{"compound": "hydroxylated monoclinic HfO2(-111), with 2.3 terminal OH and 2.3 bridging OH per nm²", "system": "reaction Hf(NMe2)4 → Hf(NMe2)3* + NMe2* (Hf(NMe2)4 = tetrakis(dimethylamido)hafnium) at a full inhibitor layer of aniline (bound by aniline + OH* → C6H6N* + H2O; 4.6 per nm²), 1.31 nm² cell", "method": "optB88-vdW//r2SCAN+rVV10", "remark": "not checked against measurements; from a constrained structure, not a true saddle; the inhibitors move aside, over an unknown barrier", "transition-state energy (relative to the separated reactants) [eV]": 11.46, "activation barrier (from the adsorbed state) [eV]": 12.31, "shift of the transition-state energy by the inhibitor (inhibited less uninhibited surface, each at its best site) [eV]": 13.55}
{"compound": "bare Ru(0001)", "system": "reaction Ru(tmm)(CO)3 → C7H5O3Ru* + H* (by C-H scission; Ru(tmm)(CO)3 = tricarbonyl(trimethylenemethane)ruthenium) at a full inhibitor layer of hexafluoroacetylacetone (enol) (bound by Hhfac → C5HO2F6* + ½ H2; 2.5 per nm²), 1.57 nm² cell", "method": "rev-vdW-DF2//r2SCAN+rVV10", "remark": "not checked against measurements; the inhibitors move aside, over an unknown barrier", "transition-state energy (relative to the separated reactants) [eV]": 1.20, "activation barrier (from the adsorbed state) [eV]": 1.56, "shift of the transition-state energy by the inhibitor (inhibited less uninhibited surface, each at its best site) [eV]": 4.23, "reaction energy (from the separated reactants to the adsorbed products) [eV]": 0.65}
{"compound": "bare Pt(111) slab", "system": "reaction Ru(tmm)(CO)3 → C7H5O3Ru* + H* (by C-H scission; Ru(tmm)(CO)3 = tricarbonyl(trimethylenemethane)ruthenium) at a full inhibitor layer of butanal (bound by butanal → C4H7O* + ½ H2; 5.4 per nm²), 1.67 nm² surface unit cell", "method": "r2SCAN+rVV10", "remark": "not checked against measurements; a higher saddle may lie on the way; an unconfirmed saddle; the inhibitors move aside, over an unknown barrier; the reference layer relaxed to a lower form", "transition-state energy (relative to the separated reactants) [eV]": 2.65, "activation barrier (from the adsorbed state) [eV]": 3.05, "shift of the transition-state energy by the inhibitor (inhibited less uninhibited surface, each at its best site) [eV]": 5.68}
{"compound": "clean TiN(100) surface", "system": "reaction RuCpEt(CO)2 → Ru(C5H5)Et(CO)* + CO* (RuCpEt(CO)2 = dicarbonyl(cyclopentadienyl)(ethyl)ruthenium) at a full inhibitor layer of acetylacetone (enol) (bound by Hacac → C5H7O2* + ½ H2; 3.4 per nm²), less one molecule per cell,, 1.78 nm² surface unit cell", "method": "optB88-vdW//r2SCAN+rVV10", "remark": "not checked against measurements; an unconfirmed saddle", "transition-state energy (relative to the separated reactants) [eV]": 1.40, "shift of the transition-state energy by the inhibitor (inhibited less uninhibited surface, each at its best site) [eV]": 1.90}
{"compound": "clean amorphous Al₂O₃", "system": "reaction RuCp2 → Ru(C5H5)* + C5H5* (RuCp2 = bis(cyclopentadienyl)ruthenium), 1.11 nm² surface unit cell", "method": "ωB97M-V//r2SCAN+rVV10", "remark": "r2SCAN+rVV10 missed its lab check on barriers; a lower path may exist; one patch of a glass that a learned potential made", "transition-state energy (relative to the separated reactants) [eV]": 1.57}
{"compound": "amorphous Si3N4 with 4.3 NH2 and 4.3 NH per nm²", "system": "reaction N-H* + Mn(iPr-amd)2 → N-Mn(iPr-amd)* + HiPr-amd (Mn(iPr-amd)2 = bis(N,N'-diisopropylacetamidinato)manganese), 2.33 nm² cell", "method": "ωB97M-V//r2SCAN+rVV10", "remark": "r2SCAN+rVV10 missed its lab check on barriers; a higher saddle may lie on the way; its edge-sharing tetrahedra may be unusually reactive; one patch of a glass that a learned potential made; the slab has a lower form", "transition-state energy (relative to the separated reactants) [eV]": -1.24}
{"compound": "bare W(110) slab", "system": "reaction [C4H9S]* + MoF6 → F* + [C4H9S]MoF5* at a full inhibitor layer of butanethiol (bound by BuSH → C4H9S* + ½ H2; 6.1 per nm²), 1.48 nm² surface unit cell", "method": "r2SCAN+rVV10", "remark": "not checked against measurements; the top may be a constrained point on the way into the layer", "transition-state energy (relative to the separated reactants) [eV]": 0.37}
{"compound": "amorphous WO₃ with 4.1 × 10¹⁴ OH/cm² (model of W native oxide)", "system": "reaction O-[C6H11]* + MoO2Cl2 → O-MoOCl2(O[C6H11])* at a full inhibitor layer of 3-hexyne (bound by hexyne + H* → C6H11*; 2.7 per nm²), less one molecule per cell,, 1.46 nm² surface unit cell", "method": "r2SCAN+rVV10", "remark": "not checked against measurements; one patch of a glass that a learned potential made", "transition-state energy (relative to the separated reactants) [eV]": 1.21, "activation barrier (from the adsorbed state) [eV]": 1.86, "reaction energy (from the separated reactants to the adsorbed products) [eV]": -0.39}
{"compound": "a-SiO₂ slab with 4.1 surface OH per nm²", "system": "reaction O-H* + CoCp(CO)2 → O-Co(CO)2* + CpH (CoCp(CO)2 = dicarbonyl(cyclopentadienyl)cobalt) at a full inhibitor layer of bis(dimethylamino)dimethylsilane (bound by SiMe2(NMe2)2 + H* → SiC4H12N* + C2H7N; 2.1 per nm²), less one molecule per cell,, 1.45 nm² surface unit cell", "method": "ωB97M-V//r2SCAN+rVV10", "remark": "not checked against measurements; one patch of a glass that a learned potential made; the reference layer relaxed to a lower form; the slab has a lower form", "transition-state energy (relative to the separated reactants) [eV]": 1.63, "activation barrier (from the adsorbed state) [eV]": 2.35, "shift of the transition-state energy by the inhibitor (inhibited less uninhibited surface, each at its best site) [eV]": 0.58, "reaction energy (from the separated reactants to the adsorbed products) [eV]": 0.53, "reaction energy (from the separated reactants to the separated products) [eV]": 0.97}
{"compound": "hydroxylated monoclinic ZrO₂(-111) (4.5 bridging OH per nm²) bearing the product of O-H* + MoOF₄ → O-MoOF₃* + HF", "system": "reaction MoOF3* + H2 → MoHOF2* + HF, 1.33 nm² surface unit cell", "method": "ωB97M-V//r2SCAN+rVV10", "remark": "not checked against measurements; the saddle may be that of another motion", "transition-state energy (relative to the separated reactants) [eV]": 1.17}
{"compound": "bare Cu(111) slab", "system": "reaction Ru(chd)(CO)3 → Ru(chd)(CO)2* + CO* (Ru(chd)(CO)3 = tricarbonyl(1,3-cyclohexadiene)ruthenium) at a full inhibitor layer of aniline (bound by aniline → C6H6N* + ½ H2; 5.4 per nm²), less one molecule per cell,, 1.48 nm² surface unit cell", "method": "optB88-vdW//r2SCAN+rVV10", "remark": "not checked against measurements; from a constrained structure, not a true saddle", "transition-state energy (relative to the separated reactants) [eV]": 2.23, "activation barrier (from the adsorbed state) [eV]": 2.89, "shift of the transition-state energy by the inhibitor (inhibited less uninhibited surface, each at its best site) [eV]": 2.72}
{"compound": "hydroxyl-covered hexagonal La₂O₃(0001) (OH coverage 10.0 nm⁻²)", "system": "reaction Ru(tmm)(CO)3 → RuC7H6O3* (in which the surface's O-H bond parts; Ru(tmm)(CO)3 = tricarbonyl(trimethylenemethane)ruthenium), 1.20 nm² surface unit cell", "method": "HSE06-D3(BJ)//r2SCAN+rVV10", "remark": "r2SCAN+rVV10 missed its lab check on barriers; the slab has a lower form; the surface has many forms, and lower ones may exist", "transition-state energy (relative to the separated reactants) [eV]": -0.22}